| Formula | Symmetry | Functional | Remark | Elastic-constant Debye temperature T<sub>D</sub> [K] |
|---|---|---|---|---|
| In<sub>3</sub>PSb<sub>2</sub> | Imm2 | GGA-PBEsol | doubtful | 218.7 |
| CaCdC<sub>2</sub>O<sub>6</sub> | P2<sub>1</sub>/c | MACE-MPA-0 (machine-learned potential) | - | 398.6 |
| Mg<sub>3</sub>SiGe<sub>2</sub>N<sub>3</sub>P<sub>3</sub> | P31m | MACE-MPA-0 (machine-learned potential) | - | 468.5 |
| CsRbPdBr<sub>3</sub>Cl<sub>3</sub> | C2 | PET-OMAD-S+D3(BJ) (machine-learned potential) | - | 162.8 |
| InAlO<sub>3</sub> | Cm | MACE-MPA-0 (machine-learned potential) | - | 395.2 |
| CsAg<sub>3</sub>Cl<sub>4</sub> | Pm-3m | GGA-PBEsol | - | 156.8 |
| YNi<sub>2</sub>Rh<sub>3</sub> | Cmmm | SevenNet-l3i5 (machine-learned potential) | - | 348.6 |
| CuZnSe<sub>2</sub> | R3m | GGA-PBE | - | 210.1 |
| TiTa<sub>2</sub>Al<sub>9</sub> | C2/m | SevenNet-0 (machine-learned potential) | - | 287.5 |
| Hf2TiNbO8 | I-4m2 | MACE-MPA-0 (machine-learned potential) | - | 452.3 |
| Si<sub>5</sub>C<sub>3</sub> | P-43m | revPBE | doubtful | 859.8 |
| ordered Mg<sub>0.25</sub>Zn<sub>0.75</sub>O | Pm-3m | GGA-PBE | - | 548.2 |
| Ta<sub>2</sub>NbSi<sub>6</sub> | C222 | GGA-PBE | - | 569.7 |
| ordered GaP<sub>0.5</sub>As<sub>0.5</sub> | Pmn2<sub>1</sub> | GFN1-xTB (tight binding) | - | 322.1 |
| Ni<sub>4</sub>SiGeO<sub>8</sub> | F-43m | GGA-PBEsol | - | 585.4 |
| Ba<sub>2</sub>SrZr<sub>2</sub>SnO<sub>9</sub> | Cmmm | rigid-ion Morse (force field) | - | 541.1 |
| Al<sub>4</sub>SnSiO<sub>10</sub> | Amm2 | rigid-ion Morse (force field) | doubtful: it relaxed to a cell whose proportions differ from the given one's by over 8% | 647.3 |
| YSc2InN4 | I-4m2 | GGA-PBEsol | - | 660.1 |
| ordered Cd<sub>0.75</sub>Hg<sub>0.25</sub>S | P-43m | Stillinger-Weber (force field) | - | 291.7 |
| Sc<sub>3</sub>InGaN<sub>5</sub> | R3m | SevenNet-0 (machine-learned potential) | - | 514.3 |
| CsKB6H6 | F-43m | PET-OMat-S (machine-learned potential) | - | 234.0 |
| MgZn3Si4O12 | C2 | MACE-MPA-0 (machine-learned potential) | - | 539.4 |
| B<sub>12</sub>Ge<sub>2</sub>C | Cm | MACE-MPA-0 (machine-learned potential) | - | 712.5 |
| Ba<sub>3</sub>EuO<sub>4</sub> | Pm-3m | MACE-MPA-0 (machine-learned potential) | - | 301.0 |
| Cu<sub>2</sub>CdSn | P-6m2 | GGA-PBE | - | 167.7 |
| Pb<sub>2</sub>Si<sub>4</sub>C<sub>5</sub>Ge | Pm | PET-MAD-S 1.6 (machine-learned potential) | - | 492.0 |
| In2GaAlS6 | R3 | PET-OMat-S+D3(BJ) (machine-learned potential) | - | 310.4 |
| ZrTa3C4 | Pm-3m | PET-OMAD-S (machine-learned potential) | - | 523.1 |
| AlIn3PAs2Sb | Pm | GGA-PBE | doubtful | 256.3 |
| ordered GaAs<sub>0.2</sub>Sb<sub>0.8</sub> | Cm | PET-OMat-S (machine-learned potential) | - | 255.8 |
| ordered Si<sub>0.25</sub>Ge<sub>0.75</sub> | P-4m2 | Tersoff (force field) | - | 412.9 |
| Mg<sub>4</sub>SnSi<sub>3</sub>N<sub>8</sub> | P3m1 | PET-OMAD-S+D3(BJ) (machine-learned potential) | - | 668.6 |